Simulation summary

Crystal  Symmetry  Case  experiment  Functional  Remark  Result
Cu$_{6}$Ni$_{5}$Rh(001)  P2/m  18.4 Å film  -  HSE06  doubtful  work function 4.8 eV
HfMoN  P4/nmm  -  -  MS-B86bl  -  density of states within about 0.2 eV of the Fermi level 0.377 states/eV per atom
TiTaGe  P31m  neutral Ge vacancy (9-fold site), 27-atom cell  -  r²SCAN  -  density of states within about 0.4 eV of the Fermi level 0.577 states/eV per atom
CaCuGe$_{2}$Pt  I-4m2  -  -  HSE06  -  density of states within about 0.2 eV of the Fermi level 0.371 states/eV per atom
OSr(10-11)  P6$_{3}$/mmc  6.0 Å film  bulk OSr (Fm-3m): band gap 6.0 eV  PBEsol  -  computed band gap 1.7 eV
AgCaS$_{3}$Y(100)  P2$_{1}$/m  7.3 Å film  -  PBEsol  -  surface energy 0.9 J/m2
AsKO$_{4}$Zn  C2  -  -  DD-RSH-CAM  -  computed band gap 7.9 eV
As$_{2}$Au$_{3}$KNa$_{2}$  R-3m  Pb replacing Na, 1 in 8  -  PBEsol  -  substitution energy 1.4 eV
PdPt$_{6}$Ru  P4/mmm  Co replacing Pd, 1 in 4  -  PBEsol  -  density of states within about 0.4 eV of the Fermi level 1.416 states/eV per atom; spin polarisation near the Fermi level -4.35 %; largest spin moment on one atom 1.998 μB
MoSi2-type Au2Al  I4/mmm  Mg substituting for Al, 1 in 9  -  r²SCAN+SOC  -  density of states within about 0.4 eV of the Fermi level 0.233 states/eV per atom
Fe$_{9}$NiPt$_{2}$  P4/mmm  neutral missing Ni atom, 48-atom cell, from the pure elements  -  PET-OMat-S (machine-learned potential)  -  formation energy 1.8 eV
Al$_{2}$Ga$_{4}$N$_{5}$P  R3  C replacing N (site 3 of 3), 1 in 10  -  MS-B86bl  doubtful: the moment doesn't fit the electron count, so bands are partly filled on this k-mesh  net spin moment of the cell 0.750 μB; largest spin moment on one atom 0.164 μB
Ga$_{2}$YZn$_{2}$(100)  P4/nmm  6.1 Å film  -  HSE12s  doubtful: the cells may differ in a second way, such as a distortion that only some of them made, so their differences needn't come from the stated change  work function 3.8 eV
Ta4Nb5  P-3m1  -  -  HISS  -  density of states within about 0.2 eV of the Fermi level 1.126 states/eV per atom
AsCdPSn  P1  Se replacing P, 1 in 10  -  PBEsol  doubtful  substitution energy -0.1 eV
S$_{2}$Se$_{3}$Sn$_{4}$  Cm  -  -  HSE06  -  density of states within about 0.4 eV of the Fermi level 0.342 states/eV per atom
La$_{3}$PSe$_{2}$  Immm  -  -  HSE06  -  computed band gap 0.0 eV
Bi3AsS3  P21/m  -  -  LDA  doubtful: it includes the strain energy of another functional's geometry  formation energy -0.3 eV/atom
Ba$_{3}$BiO$_{9}$Rh$_{2}$  P-3m1  neutral interstitial C, 30-atom cell, from the pure elements  -  r²SCAN  doubtful  formation energy -0.7 eV
PtV$_{2}$  Fmmm  -  -  PBEsol+DMFT  -  computed band gap 0.0 eV
GeLa$_{4}$Te$_{3}$  Cmmm  Al replacing Ge, 1 in 4  -  rMS-RPBEl  doubtful: it includes the strain energy of another functional's geometry  substitution energy 1.8 eV
Co$_{2}$Fe$_{2}$Mn  P-1  -  -  MACE-MPA-0 (machine-learned potential)  doubtful  energy of mixing from MnFe4 and MnCo4 in the C2/m structure -26.24 meV/atom
Fe$_{3}$Ge  Pm-3m  In replacing Ge, 1 in 8  -  PBEsol  -  density of states within about 0.4 eV of the Fermi level 0.874 states/eV per atom; spin polarisation near the Fermi level -51.95 %; net spin moment of the cell 50.93 μB; largest spin moment on one atom 2.191 μB
ClCuSe$_{2}$  P2$_{1}$/c  ultrathin sheet, 5 layers  -  r²SCAN+D3(BJ)  -  mean electron effective mass 0.91 m_e